DFT results

MoIrCo$_{5}$Al (space group Amm2, #38), -1.5% biaxial strain in (100), no Poisson relaxation | r2SCAN (remark: doubtful: the average over energy may be far from the value at the Fermi level itself, and can even change the other way) | density of states within about 0.2 eV of the Fermi level 1.066 states/eV per atom
Ta$_{4}$Nb$_{3}$W (space group P4/mmm, #123) | LDA | density of states within about 0.2 eV of the Fermi level 1.260 states/eV per atom
Cr4BC (space group I422), +0.8% biaxial strain in the (001) plane | LDA (VWN) | density of states within about 0.2 eV of the Fermi level 0.874 states/eV per atom
hexagonal Ni$_{3}$N | LDA | density of states within about 0.2 eV of the Fermi level 0.600 states/eV per atom
UCoAl (space group P$\bar{6}$2m, #189), +0.75% biaxial strain parallel to (0001) | r2SCAN (remark: doubtful) | density of states within about 0.2 eV of the Fermi level 0.759 states/eV per atom | spin polarisation near the Fermi level 10.53 %
NbSn$_{2}$S$_{6}$ (space group C2/m, #12), -1.5% axial strain in the [001] direction | SOGGA | density of states within about 0.2 eV of the Fermi level 0.225 states/eV per atom
HfTi$_{2}$S$_{2}$Se$_{4}$ (space group P3m1, #156) | LAK | density of states within about 0.2 eV of the Fermi level 0.101 states/eV per atom
La$_{4}$GeSi$_{3}$ (space group Pmm2, #25), +0.75% biaxial strain parallel to (001) | r2SCAN+SOC | density of states within about 0.2 eV of the Fermi level 0.856 states/eV per atom
Sc$_{4}$Co$_{2}$NiZn (space group R$\bar{3}$m, #166) | r2SCAN | density of states within about 0.2 eV of the Fermi level 0.661 states/eV per atom | shear modulus (Hill average) 49.88 GPa | Young's modulus (Hill average) 130.4 GPa | elastic constant C11 178.9 GPa | elastic constant C12 82.28 GPa | elastic constant C13 76.52 GPa
V$_{2}$Se (space group P4/nmm, #129), +1.6% axial strain in the [001] direction | HSE06+D3(BJ) | density of states within about 0.2 eV of the Fermi level 0.467 states/eV per atom
BAl$_{4}$PSb$_{4}$ (space group R3m, #160) | PBEsol | density of states within about 0.2 eV of the Fermi level 0.029 states/eV per atom
NbRuIrCu (space group Pmmm, #47), -1.2% biaxial strain parallel to (001) | PBEsol | density of states within about 0.2 eV of the Fermi level 0.899 states/eV per atom | mean Fermi velocity 2.883 10⁵ m/s | energy relative to the unstrained cell 5.025 meV/atom | mean in-plane stress, positive in tension -4.685 GPa